Computed values

Ba2LaFeO6 (Fm-3m), at 600 K
functional: r²SCAN+U
50% quantile of the κL-weighted phonon frequency distribution for a 100 nm grain size: 113 1/cm
90% quantile of the κL-weighted phonon frequency distribution for a 100 nm grain size: 388 1/cm

CoMnV4O12 (P1, no. 1), at 300 K
functional: r²SCAN+U
50% quantile of the κL-weighted phonon frequency distribution for a 100 nm grain size: 82 1/cm
90% quantile of the κL-weighted phonon frequency distribution for a 100 nm grain size: 695 1/cm

LaBiO3 (Pnma, no. 62), at 300 K
functional: DFT-r2SCAN
50% quantile of the κL-weighted phonon frequency distribution for a 100 nm grain size: 64 1/cm
90% quantile of the κL-weighted phonon frequency distribution for a 100 nm grain size: 226 1/cm

CaMg6ZnO8 (P4/mmm, no. 123), at 600 K
functional: DFT-r2SCAN
50% quantile of the κL-weighted phonon frequency distribution for a 100 nm grain size: 119 1/cm
90% quantile of the κL-weighted phonon frequency distribution for a 100 nm grain size: 418 1/cm

Ga2TeSeS (Cc, no. 9), at 600 K
functional: r²SCAN+rVV10
50% quantile of the κL-weighted phonon frequency distribution for a 100 nm grain size: 33 1/cm
90% quantile of the κL-weighted phonon frequency distribution for a 100 nm grain size: 97 1/cm

MnSc2HfS6 (R3, no. 146), at 600 K
functional: DFT-r2SCAN
50% quantile of the κL-weighted phonon frequency distribution for a 100 nm grain size: 51 1/cm
90% quantile of the κL-weighted phonon frequency distribution for a 100 nm grain size: 197 1/cm

BaSr2CaTe4 (P2/m, no. 10), at 600 K
functional: r²SCAN+rVV10
50% quantile of the κL-weighted phonon frequency distribution for a 100 nm grain size: 50 1/cm
90% quantile of the κL-weighted phonon frequency distribution for a 100 nm grain size: 90 1/cm

BP3N6 (P21/c, no. 14), at 300 K
functional: DFT-r2SCAN
50% quantile of the κL-weighted phonon frequency distribution for a 100 nm grain size: 191 1/cm
90% quantile of the κL-weighted phonon frequency distribution for a 100 nm grain size: 382 1/cm

SrInAs (Pnma, no. 62), at 300 K
functional: r²SCAN+rVV10
50% quantile of the κL-weighted phonon frequency distribution for a 100 nm grain size: 47 1/cm
90% quantile of the κL-weighted phonon frequency distribution for a 100 nm grain size: 103 1/cm

Ca3Ga4O9 (Cmm2, no. 35), at 600 K
functional: DFT-r2SCAN
50% quantile of the κL-weighted phonon frequency distribution for a 100 nm grain size: 56 1/cm
90% quantile of the κL-weighted phonon frequency distribution for a 100 nm grain size: 242 1/cm

P2Se (P21/m, no. 11), at 600 K
functional: r²SCAN+rVV10
50% quantile of the κL-weighted phonon frequency distribution for a 100 nm grain size: 86 1/cm
90% quantile of the κL-weighted phonon frequency distribution for a 100 nm grain size: 208 1/cm

Ba3YIrO6 (R-3c, no. 167), at 600 K
functional: DFT-r2SCAN
50% quantile of the κL-weighted phonon frequency distribution for a 100 nm grain size: 68 1/cm
90% quantile of the κL-weighted phonon frequency distribution for a 100 nm grain size: 212 1/cm